DFT results

We ran PBE0-D3(BJ)/SMD//B3LYP-D4 on the aqueous reaction H3PO4 + Si(OH)3(OGa(OH)2(H2O)) → P(O)(OH)2(OGa(OH)2(H2O)) + Si(OH)4 (undissociated molecules at 1 mol/L in pure water, no explicit solvent) (remark: checked against only a few measurements) and found that its Gibbs free energy of reaction at 25 °C is -26.4 kJ/mol.